Computed values

- MgMnGe2O6 in R3: r2SCAN+U mean atomic volume 9.7 Å^3/atom
- Al1 Mn6 Si1(001) slab in P4/mmm: r²SCAN E_surf 2.06 J/m2
- Li2 Se4 W1 in I-4: r²SCAN high-frequency dielectric constant ε∞ (r2SCAN) 5.46
- Ge1 Rb2 Te4 Zn1 in C2/c: r2SCAN+rVV10 B0 20 GPa
- BeB2O4 in I-4: DD-r2SCANH computed bandgap energy 10.93 eV
- Hf1 O4 Sr2(001) slab in P42/ncm: r²SCAN E_surf 0.87 J/m2
- O6 Pt2 Ti1 in Pmn21: r2SCAN+U total magnetic moment per atom 0.00 μB per atom
- Co1 H3 Lu1 in Cmcm: r²SCAN E_f -0.53 eV atom⁻¹
- Ag1 B2 K1 La1 Na1 O6 in P21/c: r²SCAN mean atomic volume 13.7 Å^3/atom
- Ag1 O2 Y1 in P63/mmc, temperature: 300: r²SCAN c-axis phonon thermal conductivity κph at T = 300 K (Boltzmann transport equation, r²SCAN meta-GGA) 25.25 W/mK, ratio of lattice thermal conductivity to coefficient of linear thermal expansion at 300 K (r2SCAN) 4.96 MW/m
- IrSiP in Pmn21: HSE06 computed bandgap energy 0.48 eV
- BiC2H2TeCl in P3: rev-vdW-DF2 E_f -0.33 eV atom⁻¹
- At3 Li1 Pb1(0001) slab in P3m1: r2SCAN+rVV10 E_surf 0.12 J/m2
- Ag2 Mg1 Te2(10-14) slab in R-3m: r2SCAN+rVV10 E_surf 0.52 J/m2
- B2 Mg1 Mn1 O6 in R-3, temperature: 300: Boltzmann equation in r2SCAN+U (remark: without scattering by spins) average lattice thermal conductivity at 300 K (r2SCAN+U) 23.0 W/mK, minimum over directions of the lattice thermal conductivity κl at 300 K from Boltzmann transport using r2SCAN with a Hubbard U correction 15.27 W/mK, lattice thermal conductivity anisotropy κ_max/κ_min at 300 K (r2SCAN+U, BTE) 1.76
- La2W3O12 in Pbcn: r2SCAN0 computed minimum direct band gap 7.48 eV, theoretical density 4.19 g/cm3, formation energy ΔEcp relative to the most competing phases 45 meV per atom [measured: La2W3O12 (C2/c): density 6570 kg/m³]
- Be3 Ta1(01-12) slab in R-3m: r²SCAN E_surf 2.93 J/m2
- C3 Hf1 N1 Nb2 Ta1 in P4/mmm: r²SCAN B0 296 GPa
- Al4 O12 Si3 in I-42d: HSE06 total magnetic moment per atom 0.00 μB per atom
- Mo1 Ta1 in Pm-3m: r²SCAN modulus of rigidity (G) 81 GPa, Young's modulus 218 GPa
- Be2SnGeP4 in I-4: derived from AMSET without the carriers' screening of phonons (r2SCAN's bands fitted to HSE06's, with spin-orbit coupling), and from the phonons' Boltzmann equation (r2SCAN) n-type zT_max at 900 K with κ_lat extrapolated from 300 K 0.32
- AlSbO4 in Cmmm, temperature: 300: Boltzmann equation in r2SCAN BTE-calculated mean phonon thermal conductivity κph at 300 K using the r²SCAN functional 43.95 W/mK, lattice thermal conductivity along the least conductive direction at 300 K (BTE, r2SCAN) 27.74 W/mK, max/min LTC anisotropy at 300 K (DFT-r2SCAN + BTE) 2.11, mean phonon Γ/ω at 300 K (r2SCAN BTE) 0.76 %, relative coherence contribution to the lattice thermal conductivity at 300 K (BTE, r2SCAN) 0.62 %
- NaBiFeTaO6 in R3: r2SCAN+U largest atom-resolved magnetic moment 3.99 μ_B, μ_0M_s 0.00 T, energy by which FM order is favored over the best competing order -16 meV per magnetic atom
- Cu3Se2S2 in I213: r²SCAN total magnetic moment per atom 0.00 μB per atom
- Ca1 Co1 Gd1 Ni3(0001) slab in R3m: r²SCAN E_surf 1.38 J/m2
- Au1 P3 Si2 in Cc: r2SCAN+rVV10 theoretical density 5.06 g/cm3, formation energy ΔEcp relative to the most competing phases 22 meV per atom, atomisation energy per atom 4.18 eV atom⁻¹
- P2 Pd2 Rb1 in C2/c: r²SCAN modulus of rigidity (G) 14 GPa, Young's modulus 39 GPa
- Ba2Pd in R-3m: r²SCAN modulus of rigidity (G) 6 GPa, Young's modulus 16 GPa
- scheelite-type SrMoO4(001) slab in I41/a: r²SCAN E_surf 0.52 J/m2
- F2 In1 O2 Ta1 in P4/mmm: HSE06 (remark: without LO-TO splitting) highest optical phonon frequency at Γ 555 1/cm
- Ba3 Hf1 Nb4 O15 in P4bm: r²SCAN E_f -3.22 eV atom⁻¹
- Cr1 O8 Ti2 V2 in P1: r2SCAN+U modulus of rigidity (G) 100 GPa, Young's modulus 260 GPa